Computed values

hexagonal WSe2(0001)/rhombohedral MoS2(0001) heterointerface / r2SCAN+rVV10 with HSE06 band edges / valence band lineup (film measured from the substrate) 0.685 eV / conduction band lineup (film measured from the substrate) 0.689 eV; vs observed: the interface of WSe2 with MoS2: valence band offset = 0.83 eV (WSe2's edge is the higher, stacked monolayer heterobilayer), conduction band offset = 0.76 eV (WSe2's edge is the higher, stacked monolayer heterobilayer)
hexagonal MoP(0001)/tetragonal MoO2(100), lattice match 2 / r2SCAN+rVV10 / work of interfacial separation 3.31 J/m² / shortest interatomic distance across the interface 1.94 Å / contact potential across the interface -2.02 eV
BiGeTe3 (space group P-31m) / r2SCAN+D4 / total magnetic moment per atom 0.00 μB per atom
Co(0001) on Sr-ended SrHfO3(101) (orthorhombic perovskite structure) / r2SCAN+rVV10 with HSE06 band edges / Φ_Bn 2.20 eV
orthorhombic Bi2MoO6(100)/B3 BeTe(110) / r2SCAN+rVV10 / work of interfacial separation 1.12 J/m² / shortest interatomic distance across the interface 1.52 Å / dipole potential step across the interface -0.819 eV
ordered Mg0.2Zn0.8Se (space group P3m1, No. 156), (11-20) slab / r2SCAN / γ_surf 0.38 J/m²
hexagonal cadmium telluride / HSE06 with spin-orbit coupling where it matters, averaged at 300 K, over all directions / avg. m_h* at the HSE06 level 0.61 m_0; vs observed: CdTe (zincblende, F-43m): hole mass = 0.63 m_e (300 K)
cubic SnTe(110)/half-Heusler YPtSb(110) heterointerface / r2SCAN+rVV10 with HSE06 band edges / valence band lineup (film measured from the substrate) -0.242 eV / conduction band lineup (film measured from the substrate) -0.630 eV
face-centered cubic Al(100)/L12 VRh3(100) / r2SCAN+rVV10 / work of interfacial separation 5.26 J/m² / shortest interatomic distance across the interface 2.44 Å / contact potential across the interface -0.314 eV
magnesium chromate (space group Cmcm, No. 63) / r2SCAN+rVV10 / ΔE_f -2.31 eV per atom; vs observed: MgCrO4 (phase not stated): formation enthalpy = -318.3 kcal/mol, or -2.3 eV/atom
A15 W(110)/Mn5Si3-type Y5Si3(10-10) / r2SCAN+rVV10 / work of interfacial separation 3.92 J/m² / shortest interatomic distance across the interface 2.52 Å / contact potential across the interface 1.06 eV
cubic TiN(100)/cubic Na2S(111) / r2SCAN+rVV10 / shortest interatomic distance across the interface 2.52 Å / dipole potential step across the interface 0.824 eV
ψ-Au3In2 / r2SCAN / ΔE_f -0.22 eV per atom
Pmc21 AlGaN2(010) [wurtzite (10-10)] on P63mc ZnO(10-10) / r2SCAN+rVV10 with HSE06 band edges / valence band lineup (film measured from the substrate) 0.304 eV / conduction band lineup (film measured from the substrate) 2.17 eV
hexagonal MoS2(0001)/hexagonal YCuO2(11-20) / r2SCAN+rVV10 / work of interfacial separation 0.497 J/m² / shortest interatomic distance across the interface 2.93 Å / dipole potential step across the interface 0.559 eV
bilayer with GaS on top of SnSb2Te4 / r2SCAN+rVV10 with HSE06 band edges (remark: this method failed a lab check: barrier for holes) / valence band lineup (bottom layer measured from the top layer) 1.79 eV